DFT results

Mg-Y-Au-Zn compound MgYAu₄Zn₂ (R3̄m), (112̄0) facet, 9.0 Å film; DFT-HSE06; density of states within about 0.2 eV of the Fermi level 0.386 states/eV per atom
WSTe (F4̄3m), (001) facet, 10.2 Å film; DFT-r2SCAN; density of states within about 0.2 eV of the Fermi level 0.549 states/eV per atom
Pt-Au-Zn compound Pt₂AuZn₆ (C2/m), (100) facet, 8.1 Å film; HSE12s; density of states within about 0.2 eV of the Fermi level 0.300 states/eV per atom
Sc5As4Se (Immm), (010) surface, 8.1 Å film; r²SCAN+SOC; density of states within about 0.2 eV of the Fermi level 0.267 states/eV per atom
Ni-Cu compound Ni₂Cu₁₃ (P1̄), (100) facet, 8.1 Å film; vdW-DF2; density of states within about 0.2 eV of the Fermi level 0.429 states/eV per atom
EuTiO3Cl (C2/m), (100) surface, 9.3 Å film; DFT-PBEsol; density of states within about 0.2 eV of the Fermi level 1.026 states/eV per atom; spin polarisation near the Fermi level 100 %; largest spin moment on one atom 6.035 μB
Ti2VSe6 (C2/m), sheet, 1 layer; rVV10; density of states within about 0.2 eV of the Fermi level 0.516 states/eV per atom; spin polarisation near the Fermi level 67.17 %; largest spin moment on one atom 1.131 μB
Mg-Au-Zn compound Mg₃Au₄Zn (P4/mmm), (110) facet, 4.6 Å film; DFT-HSE06; density of states within about 0.2 eV of the Fermi level 0.332 states/eV per atom
Ba-Ir-Ni-Cu compound BaIrNiCu (R3m), (112̄0) facet, 4.2 Å film; PBEsol+SOC; density of states within about 0.2 eV of the Fermi level 1.110 states/eV per atom; largest spin moment on one atom 0.314 μB; largest orbital moment on one atom, in size 0.087 μB
theta-TaN (P6̄m2), (112̄0) facet, 4.4 Å film; DFT-PBEsol; density of states within about 0.2 eV of the Fermi level 1.075 states/eV per atom
Ti₄InSbN₂ (P6̄m2); DFT-r2SCAN; density of states within about 0.2 eV of the Fermi level 0.655 states/eV per atom
lanthanum niobium manganese germanide (LaNbMnGe₂) (I4̄m2), (100) facet, 4.0 Å film; BEEF-vdW; density of states within about 0.2 eV of the Fermi level 0.765 states/eV per atom; spin polarisation near the Fermi level -7.88 %; largest spin moment on one atom 2.423 μB
tantalum cobalt boride (TaCo₂B₄) (Immm), (100) facet, 7.6 Å film; DFT-HSE06; density of states within about 0.2 eV of the Fermi level 0.194 states/eV per atom
Sc-Ru-Ni compound Sc₂RuNi (Fm3̄m); DFT-PBEsol; density of states within about 0.2 eV of the Fermi level 0.431 states/eV per atom; mean Fermi velocity 4.358 10⁵ m/s; shear modulus (Hill average) 60.20 GPa; Young's modulus (Hill average) 158.0 GPa; elastic constant C11 216.9 GPa; elastic constant C12 101.6 GPa
zirconium nickel germanide (ZrNiGe) (P6₃mc), (112̄0) facet, 8.1 Å film; r²SCAN+rVV10; density of states within about 0.2 eV of the Fermi level 0.521 states/eV per atom
Ni-Cu-Al compound Ni₂CuAl₄ (R3̄m), (112̄0) facet, 6.1 Å film; DFT-HSE06; density of states within about 0.2 eV of the Fermi level 0.306 states/eV per atom
Rh2CoSn (I4/mmm), (100) surface, 4.0 Å film; DFT-PBEsol (remark: doubtful); density of states within about 0.2 eV of the Fermi level 1.249 states/eV per atom
NbReS2Te2 (Imm2), (110) surface, 15.3 Å film; DFT-r2SCAN; density of states within about 0.2 eV of the Fermi level 0.426 states/eV per atom
Pt₂GeSn (Pmmn), (001) facet, 13.7 Å film; optB88-vdW; density of states within about 0.2 eV of the Fermi level 0.420 states/eV per atom
zirconium chromium germanide (ZrCr₆Ge₆) (P6/mmm), (101̄1) facet, 3.8 Å film; DFT-HSE06; density of states within about 0.2 eV of the Fermi level 0.284 states/eV per atom
Ta-V-Fe compound Ta₂VFe (P4/mmm), (110) facet, 6.5 Å film; DFT-r2SCAN; density of states within about 0.2 eV of the Fermi level 0.881 states/eV per atom; spin polarisation near the Fermi level -22.31 %; largest spin moment on one atom 1.756 μB
Sr2ZnGeN (P21/m), (010) surface, 9.4 Å film; r²SCAN+D3(BJ)-ATM; density of states within about 0.2 eV of the Fermi level 0.695 states/eV per atom
Sr-Pt-Bi compound Sr₆PtBi₂ (P6̄2m); DFT-PBEsol; density of states within about 0.2 eV of the Fermi level 0.750 states/eV per atom; shear modulus (Hill average) 15.59 GPa; Young's modulus (Hill average) 40.12 GPa; elastic constant C11 50.33 GPa; elastic constant C12 21.91 GPa; elastic constant C13 21.35 GPa
cerium nickel antimonide (CeNiSb₂) (P4/nmm); DFT-r2SCAN; density of states within about 0.2 eV of the Fermi level 1.006 states/eV per atom